Calculations on triclinic BaRuI6 [P-1] with r²SCAN yield a ΔE_f of -0.8 eV per atom.
With r²SCAN, we obtain for tetragonal Cs3Mn3InAsF9 [I-42m] a ΔE_f of -2.6 eV per atom.
With r²SCAN, we obtain for tetragonal CuScGaPN4 [I-4] a ΔE_f of -0.8 eV per atom.
With r2SCAN+rVV10, we obtain for monoclinic InAlSnO5 [P2/m] a ΔE_f of -2.3 eV per atom.
With r²SCAN, we obtain for tetragonal Ti2RuO6 [P-42_1m] (no spin) a ΔE_f of -2.6 eV per atom.
With r2SCAN+U, we obtain for T′-phase La2CuO4 a ΔE_f of -2.9 eV per atom.
With r²SCAN, we obtain for anticotunnite Li2O a ΔE_f of -1.9 eV per atom. In experiments on Li2O (cubic, Fm-3m), the formation enthalpy is -597.9 kJ/mol (298.15 K).
Calculations on tetragonal NiPd11Tl4H3 [P4mm] with r²SCAN yield a ΔE_f of -0.2 eV per atom.
With r²SCAN, we obtain for tetragonal Ti5Mn3C [P4/mmm] a ΔE_f of -0.3 eV per atom.
Calculations on Cu2MgSiTe4 [Pmn21] with r2SCAN+rVV10 yield a ΔE_f of -0.3 eV per atom.
With r²SCAN, we obtain for FrK2As [Fm-3m] a ΔE_f of -0.4 eV per atom.
Calculations on monoclinic Ti3S4F [P2_1/c] with r2SCAN+rVV10 yield a ΔE_f of -1.8 eV per atom.
Calculations on tetragonal Hf12Re3Ir49 [I4/mmm] with r²SCAN yield a ΔE_f of -0.7 eV per atom.
With r²SCAN, we obtain for trigonal Li2Ti3Sb2Te2 [P-3m1] a ΔE_f of -0.7 eV per atom.
Calculations on LiAlGeSe4 [I-4] with HSEsol yield a ΔE_f of -0.8 eV per atom.
With r2SCAN+rVV10, we obtain for LaMgAlTe4 [I-4] a ΔE_f of -1.1 eV per atom.
Calculations on triclinic La2BiS5 [P-1] with r2SCAN+rVV10 yield a ΔE_f of -1.7 eV per atom.
With r²SCAN, we obtain for orthorhombic V2Mn4Si5 [Ibam] a ΔE_f of -0.4 eV per atom.
Calculations on monoclinic LaZrF7 [C2/m] with r2SCAN+rVV10 yield a ΔE_f of -4.1 eV per atom.
With r2SCAN+U, we obtain for monoclinic Li2V3O5 [C2/m] a ΔE_f of -2.4 eV per atom.
Calculations on triclinic CoGaGeO5 [P-1] with r2SCAN+U yield a ΔE_f of -1.7 eV per atom.
With r²SCAN, we obtain for orthorhombic Co3Ni4Pt [Pmmm] a ΔE_f of -0.1 eV per atom.
Calculations on monoclinic MgBe7S8 [C2] with r²SCAN yield a ΔE_f of -1.2 eV per atom.
With r²SCAN, we obtain for monoclinic Cu2ZrGeO6 [P2/c] a ΔE_f of -1.9 eV per atom.
With r²SCAN, we obtain for Hf(CO3)2 [Pa-3] a ΔE_f of -2.2 eV per atom.
Calculations on monoclinic TiMo2S4 [C2/m] with r²SCAN yield a ΔE_f of -1.1 eV per atom.
With r2SCAN+rVV10, we obtain for monoclinic Y4FeAs4O [P2_1/m] a ΔE_f of -1.8 eV per atom.
With r²SCAN, we obtain for cubic FeO3 [Pm-3m] a ΔE_f of -0.5 eV per atom.
Calculations on Mo2SiO5 [I41/amd] with HSE yield a ΔE_f of -2.1 eV per atom.
Calculations on parkerite-type Ni3Bi2S2 with r²SCAN yield a ΔE_f of -0.3 eV per atom.
Calculations on La2PtO5 [C2/m] with r2SCAN+rVV10 yield a ΔE_f of -2.7 eV per atom.
Calculations on covellite CuS with r²SCAN yield a ΔE_f of -0.3 eV per atom. In experiments on it, the formation enthalpy is -53.1 kJ/mol, or -0.275 eV/atom (covellite, 298.15 K).